DFT results

Within transition-state theory on optB88-vdW//r2SCAN+rVV10, the reaction C3H7Si* → C3H7* + Si* at a full inhibitor layer of trichloro(propyl)silane (bound by Si(nPr)Cl3 → SiC3H7* + 3 Cl*; 1.3 per nm²) on bare (110) face of tungsten (1.48 nm² surface unit cell) (remark: r2SCAN+rVV10 missed its lab check on layers' densities and losses; the products may lie far above their lowest places; with estimated vibrations) is found to have a log10(k_rev/s⁻¹) at 250 °C of 10.4.

The reaction [C8H18O3P]H* + Ru(EtCp)2 → [C8H18O3P]Ru(EtCp)* + EtCpH (Ru(EtCp)2 = bis(ethylcyclopentadienyl)ruthenium) at a full inhibitor layer of octylphosphonic acid (bound by OctPO3H2 → PC8H18O3* + ½ H2; 5.7 per nm²) on bare (0001) face of ruthenium (in-plane cell area 1.57 nm², pressure of the gas 10 Pa) was studied in transition-state theory on optB88-vdW//r2SCAN+rVV10 (remark: not checked against measurements; a lower path may exist; an inhibitor lifts off the surface, over an unknown barrier; from a constrained structure, not a true saddle; the final products' energy is unknown; with estimated vibrations), where its lg(r_net / s⁻¹) per site, competing pathways excluded, T = 150 °C equals -133.7, its lg(r_net / s⁻¹) per site, competing pathways excluded, T = 250 °C equals -108.4 and its lg(r_net / s⁻¹) per site, competing pathways excluded, T = 350 °C equals -91.2.

MoCl5 adsorbed on a full inhibitor layer of CF3C2H4SH (bound by CF3C2H4SH → C3H4SF3* + ½ H2; 5.6 per nm²), less one molecule per cell, on clean TiN(100) (1.78 nm² surface unit cell) was studied in r2SCAN+rVV10 (remark: its electronic state is in doubt), where its shortest distance from the molecule's Cl to an inhibitor's H equals 2.58 Å, its h(Mo) of the precursor above the uppermost heavy atom of the unperturbed layer equals 2.3 Å and its Bader net charge of the adsorbate equals -0.20 e.

The reaction CCTBA → Co2(CO)5(C6H10)* + CO (CCTBA = dicobalt hexacarbonyl tert-butylacetylene) on amorphous SiO2 with 4.1 OH/nm² (in-plane cell area 1.45 nm², pressure of the gas 10 Pa) was studied in transition-state theory on r2SCAN+rVV10 (remark: this method missed its lab check on sticking probabilities; an approximate top, which may be no true saddle; an unconfirmed saddle; one patch of a glass that a learned potential made; the saddle may be that of another motion; the slab has a lower form; with estimated vibrations), where its log10 k_fwd (k_fwd in s⁻¹, adsorbed reactant) at 250 °C equals -1.9, its log10(k_rev/s⁻¹) at 250 °C equals 9.4 and its base-10 logarithm of the reactive sticking coefficient, 250 °C equals -11.8.

The reaction O-[C4H12NSi]* + Hf(NEtMe)4 → O-Hf(NEtMe)3* + [C4H12NSi]NEtMe (Hf(NEtMe)4 = tetrakis(ethylmethylamido)hafnium) at a full inhibitor layer of bis(dimethylamino)dimethylsilane (bound by SiMe2(NMe2)2 + H* → SiC4H12N* + C2H7N; 1.7 per nm²) on amorphous HfO2 with 6.7 OH/nm² (1.19 nm² surface unit cell) was studied in HSE06-D3(BJ)//r2SCAN+rVV10 (remark: not checked against measurements; a higher saddle may lie on the way; from a constrained structure, not a true saddle; one patch of a glass that a learned potential made; other bonds change too; the true top may be higher), where its ΔE_TS (vs. separated reactants) equals 0.96 eV.

The reaction Ta(NtBu)(NMe2)3 → Ta(NtBu)(NMe2)2* + NMe2* (Ta(NtBu)(NMe2)3 = (tert-butylimido)tris(dimethylamido)tantalum) on bare Cu(111) (1.48 nm² cell) was studied in rev-vdW-DF2//r2SCAN+rVV10 (remark: not checked against measurements), where its reaction energy from the separated reactants to the adsorbed products, with the surface annealed equals -1.30 eV.

The reaction Ge-H* + MoOCl4 → Ge-MoOCl3* + HCl on dimerized (100) face of Si0.5Ge0.5 (2×1 reconstruction, every dimer atom singly H-terminated) (in-plane cell area 1.22 nm², pressure of the gas 10 Pa) was studied in transition-state theory on HSE06-D3(BJ)//r2SCAN+rVV10 (remark: r2SCAN+rVV10 missed its lab check on sticking probabilities; an electron probably moves on adsorption; its electronic state is in doubt; one random arrangement of the alloy; with estimated vibrations), where its lg(r_net / s⁻¹) per site, competing pathways excluded, T = 150 °C equals 0.8, its lg(r_net / s⁻¹) per site, competing pathways excluded, T = 250 °C equals 0.7, its lg(r_net / s⁻¹) per site, competing pathways excluded, T = 350 °C equals 0.7 and its lg(r_net / s⁻¹) per site, competing pathways excluded, T = 450 °C equals 0.7.

Within transition-state theory on r2SCAN+rVV10, the reaction C4H10O3P* + H2 → BuPO3H2 + H* at a full inhibitor layer of butylphosphonic acid (bound by BuPO3H2 → PC4H10O3* + ½ H2; 5.4 per nm²) on bare Co(0001) (1.47 nm² cell, gas at 10 Pa) (remark: this method missed its lab check on layers' densities and losses; the loss may only thin the layer) is found to have a lg(r_net / s⁻¹) per site, competing pathways excluded, T = 150 °C of -7.6, a lg(r_net / s⁻¹) per site, competing pathways excluded, T = 250 °C of -5.6, a lg(r_net / s⁻¹) per site, competing pathways excluded, T = 350 °C of -4.3 and a lg(r_net / s⁻¹) per site, competing pathways excluded, T = 450 °C of -3.3.

The reaction Hf(NEtMe)4 → Hf(NEtMe)3* + NEtMe* (opening one of the surface's Si-Si bonds; Hf(NEtMe)4 = tetrakis(ethylmethylamido)hafnium) on Cl-terminated Si(100)-(2×1), one Cl per surface dimer atom (1.18 nm² surface unit cell) was studied in HSE06-D3(BJ)//r2SCAN+rVV10 (remark: r2SCAN+rVV10 missed its lab check on barriers; a higher saddle may lie on the way; a lower path may exist; crowded by its periodic images), where its ΔE_TS (vs. separated reactants) equals 2.30 eV.

The reaction O-H* + Ru(dmpd)2 → O-Ru(dmpd)* + Hdmpd (Ru(dmpd)2 = bis(2,4-dimethylpentadienyl)ruthenium) on amorphous Al2O3 with 7.2 OH/nm² (2.22 nm² surface unit cell) was studied in rev-vdW-DF2//r2SCAN+rVV10 (remark: r2SCAN+rVV10 missed its lab check on barriers; a lower path may exist; one patch of a glass that a learned potential made; the saddle may be that of another motion; the slab has a lower form), where its activation energy from the adsorbed state equals 1.24 eV and its ΔE_TS (vs. separated reactants) equals 0.23 eV.

The reaction HfCp2Cl2 → Hf(C5H5)Cl2* + C5H5* (HfCp2Cl2 = dichlorobis(cyclopentadienyl)hafnium) on bare cubic TaN(100), distorted (1.54 nm² surface unit cell) was studied in optB88-vdW//r2SCAN+rVV10 (remark: r2SCAN+rVV10 missed its lab check on barriers; a higher saddle may lie on the way; a structure isn't fully relaxed; its electronic state is in doubt; the ideal slab's distortion is peculiar to this cell; the saddle covers only part of the step), where its activation energy from the adsorbed state equals 0.44 eV and its ΔE_TS (vs. separated reactants) equals -1.99 eV.

The reaction C2H5S* → C2H5* + S* at a full inhibitor layer of ethanethiol (bound by EtSH → C2H5S* + ½ H2; 5.9 per nm²) on bare Mo(110) (1.54 nm² cell) was studied in transition-state theory on rev-vdW-DF2//r2SCAN+rVV10 (remark: r2SCAN+rVV10 missed its lab check on layers' densities and losses; the loss may only thin the layer; the product can fall back, so it assumes a further step that takes 1 s; the products may lie far above their lowest places; with estimated vibrations), where its lg(r_net / s⁻¹) per site, competing pathways excluded, T = 150 °C equals -1.4, its lg(r_net / s⁻¹) per site, competing pathways excluded, T = 250 °C equals -1.2, its lg(r_net / s⁻¹) per site, competing pathways excluded, T = 350 °C equals -1.0 and its lg(r_net / s⁻¹) per site, competing pathways excluded, T = 450 °C equals -0.9.

Within transition-state theory on r2SCAN+rVV10, the reaction Mo(CO)6 → MoC6O6(NH2)* (in which the surface's Si-N bond parts, with what it took from the surface in brackets) at a full inhibitor layer of octylphosphonic acid (bound by OctPO3H2 + NH2* → PC8H18O3* + NH3; 4.3 per nm²) on amorphous Si3N4 with surface densities of 4.3 NH2 and 4.3 NH per nm² (in-plane cell area 1.16 nm², pressure of the gas 10 Pa) (remark: not checked against measurements; from a constrained structure, not a true saddle; its edge-sharing tetrahedra may be unusually reactive; one patch of a glass that a learned potential made; other bonds change too; the final products' energy is unknown; the slab has a lower form; with estimated vibrations) is found to have a lg(r_net / s⁻¹) per site, competing pathways excluded, T = 150 °C of -90.7, a lg(r_net / s⁻¹) per site, competing pathways excluded, T = 250 °C of -73.4 and a lg(r_net / s⁻¹) per site, competing pathways excluded, T = 350 °C of -61.7.

Tetrakis(dimethylamido)hafnium adsorbed on a full inhibitor layer of (dimethylamino)trimethylsilane (bound by SiMe3(NMe2) + H* → SiC3H9* + C2H7N; 2.5 per nm²) on amorphous Si2N2O surface terminated with 1.7 NH2, 3.4 OH and 3.4 NH groups per nm² (1.18 nm² surface unit cell) was studied in rev-vdW-DF2//r2SCAN+rVV10 (remark: not checked against measurements; one patch of a glass that a learned potential made; the slab has a lower form), where its energy of molecular adsorption, with negative values meaning bound equals -0.54 eV.